Computed values

1. yttrium germanide YGe (space group I4_1/amd, tetragonal): r2SCAN formation energy -0.95 eV per atom
2. La-Cu-Ga compound LaCu2Ga2 (space group I4/mmm, tetragonal): r2SCAN formation energy -0.48 eV per atom
3. thallium platinum uranium selenide TlPtUSe3 (space group Cmcm, orthorhombic): r²SCAN+rVV10 formation energy -0.94 eV per atom
4. RbLiGeF6 (space group P312, trigonal): r2SCAN formation energy -2.97 eV per atom
5. Cr-Mn-Ni-Ga compound CrMnNiGa (space group F-43m, cubic): r2SCAN formation energy -0.22 eV per atom
6. Al2SeSBr2 (space group Cm): r²SCAN+rVV10 formation energy -1.18 eV per atom
7. rubidium thallium cadmium oxide RbTlCdO2 (space group C2/m, monoclinic): r²SCAN+rVV10 formation energy -1.08 eV per atom
8. scandium nickel phosphide ScNi6P4 (space group P-6m2, hexagonal): r2SCAN formation energy -0.72 eV per atom
9. Ti3NiPt2Ga2Al (space group Amm2, orthorhombic): r2SCAN formation energy -0.83 eV per atom
10. zirconium iron germanide ZrFe6Ge6 (space group P6/mmm, hexagonal): r2SCAN formation energy -0.21 eV per atom
11. manganese vanadium chloride Mn2VCl6 (space group C2/m, monoclinic): r²SCAN+U+rVV10 formation energy -1.63 eV per atom
12. Mg2Rh4Si3 (space group Cmce): r2SCAN formation energy -0.75 eV per atom
13. Cr-Ru-Rh compound CrRuRh6 (space group P4/mmm, tetragonal): r2SCAN formation energy -0.06 eV per atom
14. Ta-V-Fe compound Ta4VFe3 (space group Pmmm, orthorhombic): r2SCAN formation energy -0.03 eV per atom
15. Sr2Au5Ga2 (space group P4/mmm): r2SCAN formation energy -0.57 eV per atom
16. Mn2Co2RhIrAl2 (space group P-4m2, tetragonal): r2SCAN formation energy -0.57 eV per atom